DFT results

| compound | symmetry | system | functional | remark | net spin moment [μB/atom] | observed |
|---|---|---|---|---|---|---|
| CoNiAgCu | Pmm2 | +1% uniaxial strain parallel to [001] | r2SCAN meta-GGA | - | 0.64 | - |
| Zn2MnO3 | P-3m1 | - | HSE06 hybrid DFT | - | 0.83 | - |
| Co3Cu | P-6m2 | - | WC | - | 1.17 | - |
| Ru3Co5 | Cmmm | - | r2SCAN meta-GGA | - | 1.52 | - |
| Nb2RuIrO8 | Imm2 | +1.5% biaxial strain in the (001) plane | r2SCAN+SOC | - | 0.08 | - |
| Mn4CoPd15 | P4/mmm | in the Mn4CoNi15 lattice | SOGGA | - | 0.87 | - |
| Co2O | Pnnm | in the Co2N lattice | DFT (PBEsol) | - | 1.30 | - |
| Mn2FePtNi8 | Cm | - | HSE06 hybrid DFT | - | 1.43 | - |
| MnCoPtAl | F-43m | (110) biaxial strain, ε = +0.5% | TPSS | - | 1.25 | - |
| ordered Sr0.5Ca0.5Ni2F6 | C2/m | (001) biaxial strain, ε = +2% | HLE16 | - | 0.44 | - |
| Ti2Pt6B | Fm-3m | - | DFT (PBEsol) | - | 0.07 | - |
| CrNiF6 | R-3 | - | r2SCAN+rVV10 | - | 0.00 | - |
| Al2CoCu2 | I4/mmm | - | MS-PBEl | - | 0.10 | - |
| BaLaFeTaO6 | I-4 | -2.4% uniaxial strain along [100], other dimensions held | HSE06 hybrid DFT | - | 0.40 | - |
| GdAgIn | P-62m | on the lattice of GdCuIn | DFT (PBEsol) | - | 2.39 | - |
| Fe5Sn2Si | Cmmm | - | DFT (PBEsol) | not the ground state | 0.20 | - |
| Nb3Mn5Co3Zn | P3m1 | - | optB86b-vdW | - | 0.17 | - |
| Co2NiAl5 | R-3m | 3 GPa | r2SCAN meta-GGA | - | 0.46 | - |
| TiFe2Al | Fm-3m | - | r2SCAN meta-GGA | doubtful: the run may have ended in a false, metastable or unconverged electronic or spin state | 0.76 | TiFe2Al (phase not stated): saturation moment per atom 0.0275 μB (4.2 K) |
| CrTi2HfN4 | R3m | 8 GPa | vdW-DF | - | 0.26 | - |
| Mn2Fe3Al4 | P-3m1 | 8 GPa | DFT (PBEsol) | - | 0.66 | - |
| CsCrTe2 | R3m | at 2 GPa | DFT-LDA | - | 0.75 | - |
| V2Al5Fe | Cmmm | 2.5 GPa | r2SCAN meta-GGA | - | 0.63 | - |
| Ni2Co4Al3 | P-3m1 | - | vdW-DF-cx+SOC | - | 0.46 | - |